DFT results

## Al(110)/GdScO₃(001)
r2SCAN+rVV10 results
shortest distance across: 1.78 Å
interface dipole: 0.789 eV

## YB₆(111)/BaTe(100)
r2SCAN+rVV10 results
shortest distance across: 2.52 Å
interface dipole: 0.854 eV